DFT results

formula & symmetry & theory & remark & result \\
\hline
Ta2GeC & P63/mmc & r²SCAN & - & bulk modulus B_0 225 GPa \\
CaAlGe & Pnma & r²SCAN & - & mean ε2 over 800–2500 nm (interband only, no Drude term) 23 \\
Sc3Pt2Zn3 & P-62m & r²SCAN & - & width of the photon-energy range with hyperbolic dispersion 0.00 eV; mean ε2 over 800–2500 nm (interband only, no Drude term) 52 \\
Ta3TeI3Br4 & P3m1 & r²SCAN+rVV10 & - & DOS effective mass m_d* of the conduction band 4.9 m_e; N_c at 300 K 2.7e+20 cm⁻³; gap to the next-higher conduction band 0.96 eV; hole mass 7.8 m_e; hole density-of-states effective mass 14 m_e; effective valence band density of states (300 K) 1.4e+21 cm⁻³ \\
Sr2NiFeO6 & Fm-3m & r²SCAN+U & - & formation energy from the elements -1.99 eV atom⁻¹ \\
La8ZnAl2 & Immm & r²SCAN & - & L* (CIELAB colour) 86; a* -1; b* value 1; metric chroma C*_ab 2 \\
ordered In0.75Ga0.25Bi & P-43m & r²SCAN+rVV10 & metallic, and in good metals electrons carry most of the heat & bulk-to-shear modulus ratio 2.94; longitudinal elastic wave velocity (v_l) 2.06 km/s; shear-wave speed c_s 0.99 km/s; Debye velocity 1.12 km/s; Debye characteristic temperature 104 K; minimum lattice thermal conductivity κ_min 0.22 W m-1 K-1 \\
Co3Ir5 & C2/c & r²SCAN & - & shortest Co–Ir distance 2.59 Å; first-neighbor distance r(Ir–Ir) 2.62 Å \\
CuZn5 & P-62m & r²SCAN & - & Drude plasma energy ħΩ_p 7.69 eV; √⟨v_F²⟩ 13.4 ×10⁵ m/s; ρ_0 × λ 11.6 ×10⁻¹⁶ Ω m²; plasma frequency along the direction where it is lowest 7.29 eV; maximum plasma frequency 8.44 eV; resistivity × MFP along the best axis 10.2 ×10⁻¹⁶ Ω m² \\
Ni3RhIr2 & Fddd & r²SCAN & - & net spin moment with SOC 0.79 μB per formula unit \\
Li2PuAlH8 & P-1 & r²SCAN & - & shortest Al–H distance 1.71 Å; shortest Li–H distance 1.83 Å; shortest Pu–H distance 2.27 Å \\
Rb3CdBr5 & I4/mcm & r²SCAN+rVV10 & - & EFG V_zz (Cd) -2.76 ×10²¹ V/m²; Cd-site field-gradient asymmetry parameter 0.00 \\